DFT results

| compound | case | theory | remark | result |
|---|---|---|---|---|
| substitutional Co on the Cu site at the coincidence-site interface of Al-terminated θ-CuAl2(001) and N-terminated WC-structured TaN(0001) | 1 solute per 1.08 nm², 3:15 surface unit cell match, twist angle 15°, TaN strain 0.1% and -3.7% | DFT-r2SCAN | this method missed its lab check; an idealized interface, with no sites tried inside the TaN; the fracture surfaces are metastable; the conductor would break within itself first | Rice-Wang change in the work of separation per solute atom (negative if embrittling) (solute on the CuAl2 fracture surface) -0.31 eV; change in the work of separation per area (solute on the CuAl2 fracture surface) -0.05 J/m² |
| Sn at the coincidence interface between Mo(110) and bilayer graphene | one solute atom per 1.12 nm², matched at 16:22 surface cells, rotated by 6.2°, graphene strained by -0.1% and -2.6% | RPBE+D4 | the same calculation in r2SCAN missed its lab check; an idealized interface, with no sites tried inside the graphene; its dispersion energy is unsure; its electronic state is unsure | Rice-Wang change in the work of separation per solute atom (negative if embrittling) (solute on the Mo fracture surface) -0.63 eV |
| Au solute at the bcc Mo Σ5 (001) twist grain boundary | 0.99 nm² per solute atom | DFT-PBEsol | only its sign in r2SCAN was checked against measurements | Rice-Wang change in the work of separation per solute atom (negative if embrittling) (solute left where the cleavage finds it) -1.40 eV |
| Mg_Co at the CoSi2(111) (Si-terminated)/bilayer-graphene coincidence interface | one solute atom per 1.10 nm², matched at 3:7 surface cells, rotated by 10.9°, graphene strained by 0.1% and 0.1% | r²SCAN+rVV10 | the same calculation in r2SCAN missed its lab check; an idealized interface, with no sites tried inside the graphene | Rice-Wang change in the work of separation per solute atom (negative if embrittling) (solute on the graphene fracture surface) 2.74 eV; change in the work of separation per area (solute on the graphene fracture surface) 0.40 J/m² |
| germanium atom replacing rhodium at the Σ3 [1-10](112) symmetric tilt grain boundary in RhAl of CsCl type | 0.87 nm² per solute atom | DFT-r2SCAN | not checked against measurements | Rice-Wang change in the work of separation per solute atom (negative if embrittling) (solute at its most stable site on either fracture surface) -2.70 eV; change in the work of separation per area (solute at its most stable site on either fracture surface) -0.50 J/m²; free-surface segregation energy from a substitutional site in bulk RhAl (negative if bound) (solute at its most stable site on either fracture surface) -4.01 eV |
| interstitial oxygen at the coincidence-lattice interface between Si-terminated CoSi2(111) and Si-terminated 3C-SiC(111) | 1 solute per 1.10 nm², 9:13 surface unit cell match, twist angle 13.9°, SiC strain 1.5% and 1.5% | RPBE | the same calculation in r2SCAN missed its lab check; an idealized interface, with no sites tried inside the SiC; includes a transfer of charge that parted faces wouldn't have | Rice-Wang change in the work of separation per solute atom (negative if embrittling) (solute on the SiC fracture surface) -0.96 eV |
| titanium at the coincidence interface joining Ru(0001) to β-Si3N4(0001) | 1 solute per 1.58 nm², 25:3 surface unit cell match, twist angle 30°, Si3N4 strain 2.6% and 2.6% | DFT-r2SCAN | this method missed its lab check; an idealized interface, with no sites tried inside the Si3N4; the fracture surfaces are metastable; includes a transfer of charge that parted faces wouldn't have | Rice-Wang change in the work of separation per solute atom (negative if embrittling) (solute on the Si3N4 fracture surface) 0.96 eV; change in the work of separation per area (solute on the Si3N4 fracture surface) 0.10 J/m² |
| Ni at the Rh(111)/bcc Ta(110) coincidence interface | one impurity atom per 0.75 nm², near-coincidence match of 6:5 surface cells, in-plane rotation 19.5°, misfit accommodated by straining the tantalum -0.4% and -2.4% | DFT-r2SCAN | this method missed its lab check; an idealized interface, with no sites tried inside the Ta; the host has moments that may be an artifact; the conductor would break within itself first | Rice-Wang change in the work of separation per solute atom (negative if embrittling) (solute on the Ta fracture surface) -0.27 eV; change in the work of separation per area (solute on the Ta fracture surface) -0.06 J/m² |
| Al substituting for Si at the coincidence interface of tetragonal MoSi2(110) with β-Si3N4(0001) | 1 solute per 0.53 nm², 3:1 surface unit cell match, twist angle 29.9°, Si3N4 strain 3.1% and 2.8% | DFT-r2SCAN | this method missed its lab check; an idealized interface, with no sites tried inside the Si3N4; the fracture surfaces are metastable; holds only for this coverage, as the guest rebuilds the face; includes a transfer of charge that parted faces wouldn't have | Rice-Wang change in the work of separation per solute atom (negative if embrittling) (solute on the Si3N4 fracture surface) -0.80 eV; change in the work of separation per area (solute on the Si3N4 fracture surface) -0.24 J/m² |
| interfacial Ge in the Ru(0001)/Ti-TiN(111) coincidence interface (Ti-terminated TiN) | 1 solute per 1.01 nm², 16:13 surface unit cell match, twist angle 13.9°, TiN strain 0.3% and 0.3% | DFT-PBEsol | the same calculation in r2SCAN missed its lab check; an idealized interface, with no sites tried inside the TiN; the conductor would break within itself first | Rice-Wang change in the work of separation per solute atom (negative if embrittling) (solute on the Ru fracture surface) -0.95 eV |
| Ge at the (20-21)[1-210] symmetric tilt grain boundary of hcp Ru | 0.72 nm² per solute atom | DFT-PBEsol | only its sign in r2SCAN was checked against measurements | Rice-Wang change in the work of separation per solute atom (negative if embrittling) (solute at its most stable site on either fracture surface) -1.42 eV |
| Ru replacing Al at the coincidence heterointerface of NiAl(110) and the Ta-terminated (0001) face of WC-prototype TaN | 1 solute per 1.51 nm², 13:20 surface unit cell match, twist angle 16.1°, TaN strain 1.5% and -0.6% | DFT-r2SCAN | this method missed its lab check; an idealized interface, with no sites tried inside the TaN; the host has moments that may be an artifact; the conductor would break within itself first | Rice-Wang change in the work of separation per solute atom (negative if embrittling) (solute on the NiAl fracture surface) 1.46 eV; change in the work of separation per area (solute on the NiAl fracture surface) 0.16 J/m² |
| Ru substituted for Si at the (211) twin boundary of C11b-type WSi2 | 0.85 nm² per solute atom | DFT-r2SCAN | not checked against measurements | Rice-Wang change in the work of separation per solute atom (negative if embrittling) (solute left where the cleavage finds it) 1.43 eV; change in the work of separation per area (solute left where the cleavage finds it) 0.27 J/m²; free-surface segregation energy from a substitutional site in bulk WSi2 (negative if bound) (solute left where the cleavage finds it) -1.37 eV |
| interfacial Ru in the Ir(111)/N-TaN(0001) coincidence interface (N-terminated TaN, WC structure type) | 1 solute per 1.02 nm², 16:13 surface unit cell match, twist angle 13.9°, TaN strain 2.7% and 2.7% | DFT-PBEsol | the same calculation in r2SCAN missed its lab check; an idealized interface, with no sites tried inside the TaN; the fracture surfaces are metastable | Rice-Wang change in the work of separation per solute atom (negative if embrittling) (solute on the Ir fracture surface) 0.00 eV |
| Zn at the coincidence boundary between Mo (110) and Ti (0001) | one impurity atom per 1.05 nm², near-coincidence match of 15:14 surface cells, in-plane rotation 0.4°, misfit accommodated by straining the titanium 1.4% and -0.6% | RPBE | the same calculation in r2SCAN missed its lab check; an idealized interface, with no sites tried inside the Ti; the partner has distorted; may depend strongly on the coverage; the host has moments that may be an artifact | Rice-Wang change in the work of separation per solute atom (negative if embrittling) (solute on the Mo fracture surface) -0.13 eV |
| silver atom replacing iridium at the Σ3 [1-10](112) symmetric tilt grain boundary in IrAl of CsCl type | 0.88 nm² per solute atom | DFT-PBEsol | not checked against measurements | Rice-Wang change in the work of separation per solute atom (negative if embrittling) (solute at its most stable site on either fracture surface) -1.16 eV |
| Sn atom at the coincidence-site interface of the (0001) face of Ru with the Al-terminated (0001) face of α-Al2O3 | 1 solute per 0.76 nm², 3:1 surface unit cell match, twist angle 30°, Al2O3 strain -1.6% and -1.6% | RPBE | the same calculation in r2SCAN missed its lab check; an idealized interface, with no sites tried inside the Al2O3; the cell's two interfaces act on each other across the thin layer; a lower structure may exist; a lower, rearranged form isn't counted | Rice-Wang change in the work of separation per solute atom (negative if embrittling) (solute on the Ru fracture surface) -2.40 eV |
| Mn on the Ti site at the (131) twin boundary in C54 TiSi2 | A = 0.73 nm² per solute, unit cell set with c > b > a | RPBE | not checked against measurements | Rice-Wang change in the work of separation per solute atom (negative if embrittling) (solute at its most stable site on either fracture surface) -0.35 eV |
| oxygen solute at the Σ11[1-10](113) symmetrical tilt grain boundary in face-centered cubic gold | 0.71 nm² per solute atom | DFT-r2SCAN | only its sign was checked against measurements | Rice-Wang change in the work of separation per solute atom (negative if embrittling) (solute at its most stable site on either fracture surface) -0.87 eV; change in the work of separation per area (solute at its most stable site on either fracture surface) -0.20 J/m² |
| B substituted for Si at the Σ3 (111)[1-10] STGB in cubic fluorite-type NiSi2 | 0.88 nm² per solute atom | RPBE | not checked against measurements | Rice-Wang change in the work of separation per solute atom (negative if embrittling) (solute at its most stable site on either fracture surface) -0.24 eV |
| Ge segregated at the Σ3 (112)[1-10] symmetric tilt grain boundary in fcc Rh | 0.71 nm² per solute atom | DFT-PBEsol | only its sign in r2SCAN was checked against measurements | Rice-Wang change in the work of separation per solute atom (negative if embrittling) (solute at its most stable site on either fracture surface) -1.04 eV |
| Sb_Si at the coincidence-site-lattice interface between Si-terminated NiSi2(111) and Ti-terminated TiN(111) | 1 solute per 0.88 nm², 7:12 surface unit cell match, twist angle 10.9°, TiN strain -2.8% and -2.8% | RPBE | the same calculation in r2SCAN missed its lab check; an idealized interface, with no sites tried inside the TiN; the conductor would break within itself first | Rice-Wang change in the work of separation per solute atom (negative if embrittling) (solute on the NiSi2 fracture surface) -1.29 eV |
| Cr at the Rh(111)/α-Al2O3(0001) coincidence interface with Al-terminated α-Al2O3 | 1 solute per 0.75 nm², 3:1 surface unit cell match, twist angle 30°, Al2O3 strain -2.2% and -2.2% | DFT-r2SCAN | this method missed its lab check; an idealized interface, with no sites tried inside the Al2O3; the cell's two interfaces act on each other across the thin layer; the host has moments that may be an artifact | Rice-Wang change in the work of separation per solute atom (negative if embrittling) (solute on the Rh fracture surface) -0.04 eV; change in the work of separation per area (solute on the Rh fracture surface) -0.01 J/m² |
| interfacial H in the Ir(111)/Si3N4(0001) coincidence interface (beta polymorph of Si3N4) | 1 solute per 1.60 nm², 25:3 surface unit cell match, twist angle 30°, Si3N4 strain 3.2% and 3.2% | RPBE | the same calculation in r2SCAN missed its lab check; an idealized interface, with no sites tried inside the Si3N4; the fracture surfaces are metastable; includes a transfer of charge that parted faces wouldn't have | Rice-Wang change in the work of separation per solute atom (negative if embrittling) (solute on the Si3N4 fracture surface) -0.06 eV |
| Ti substituting for W at the coincidence interface of tetragonal WSi2(110) with Si-terminated 3C-SiC(111) | one solute atom per 0.71 nm², matched at 4:9 surface cells, rotated by 0.2°, SiC strained by -1.7% and -2.5% | DFT-r2SCAN | this method missed its lab check; an idealized interface, with no sites tried inside the SiC | Rice-Wang change in the work of separation per solute atom (negative if embrittling) (solute on the WSi2 fracture surface) -0.26 eV; change in the work of separation per area (solute on the WSi2 fracture surface) -0.06 J/m² |
| Au at the Σ13 symmetric tilt grain boundary of fcc Cu with boundary plane (320) and tilt axis [001] | 0.69 nm² per solute atom | DFT-r2SCAN | only its sign was checked against measurements | Rice-Wang change in the work of separation per solute atom (negative if embrittling) (solute left where the cleavage finds it) 0.05 eV; change in the work of separation per area (solute left where the cleavage finds it) 0.01 J/m² |
| Ti at the Ir(111)/α-Al2O3(0001) coincidence interface with Al-terminated α-Al2O3 | 1 solute per 0.77 nm², 3:1 surface unit cell match, twist angle 30°, Al2O3 strain -1.1% and -1.1% | DFT-PBEsol | the same calculation in r2SCAN missed its lab check; an idealized interface, with no sites tried inside the Al2O3; the cell's two interfaces act on each other across the thin layer | Rice-Wang change in the work of separation per solute atom (negative if embrittling) (solute on the Ir fracture surface) 0.10 eV |
| Si-terminated CoSi2(111)/Ti(0001) coincidence interface containing interstitial C | one impurity atom per 0.86 nm², near-coincidence match of 7:12 surface cells, in-plane rotation 10.9°, misfit accommodated by straining the titanium -2.2% and -2.2% | DFT-r2SCAN | this method missed its lab check; an idealized interface, with no sites tried inside the Ti; the partner has distorted; it's nearly two separate defects in one place; the fracture surfaces are metastable; the host has moments that may be an artifact; the interface was relaxed in a higher electronic state; the conductor would break within itself first | Rice-Wang change in the work of separation per solute atom (negative if embrittling) (solute on the CoSi2 fracture surface) 3.39 eV; change in the work of separation per area (solute on the CoSi2 fracture surface) 0.63 J/m² |
| Ta-for-Ni substitution at the Σ9 (221)[1-10] STGB of CsCl-type NiAl | 0.74 nm² per solute atom | DFT-r2SCAN | not checked against measurements; may depend strongly on the coverage; the cut leaves faces that lie above the crystal's plain ones | Rice-Wang change in the work of separation per solute atom (negative if embrittling) (solute left where the cleavage finds it) 0.30 eV; change in the work of separation per area (solute left where the cleavage finds it) 0.07 J/m²; free-surface segregation energy from a substitutional site in bulk NiAl (negative if bound) (solute left where the cleavage finds it) -1.14 eV |
| Al_Si at the (114)[1-10] symmetric tilt grain boundary in C11b MoSi2 | 0.81 nm² per solute atom | RPBE | not checked against measurements; the fracture surfaces are metastable | Rice-Wang change in the work of separation per solute atom (negative if embrittling) (solute left where the cleavage finds it) 0.21 eV |
| interstitial F at the coincidence interface of C54 TiSi2(001) with N-terminated wurtzite AlN(000-1) | one solute per 0.79 nm² of interface, 4:9 surface-cell match, rotation angle 0.1°, AlN under 2.5% and 1.9% in-plane strain, a shortest, c longest | DFT-r2SCAN | this method missed its lab check; an idealized interface, with no sites tried inside the AlN; the fracture surfaces are metastable; a lower, rearranged form on a fracture surface isn't counted; the conductor would break within itself first; includes a transfer of charge that parted faces wouldn't have | Rice-Wang change in the work of separation per solute atom (negative if embrittling) (solute on the AlN fracture surface) 1.29 eV; change in the work of separation per area (solute on the AlN fracture surface) 0.26 J/m² |
| F at the coincidence interface of Ru(0001) with O-terminated α-quartz SiO2(0001) | one solute atom per 0.82 nm², matched at 13:4 surface cells, rotated by 13.9°, SiO2 strained by -0.9% and -0.9% | RPBE | the same calculation in r2SCAN missed its lab check; an idealized interface, with no sites tried inside the SiO2; a lower, rearranged form isn't counted; may depend strongly on the coverage; the fracture surfaces are metastable; the bare oxygen-rich face may have a lower form | Rice-Wang change in the work of separation per solute atom (negative if embrittling) (solute on the Ru fracture surface) -1.17 eV |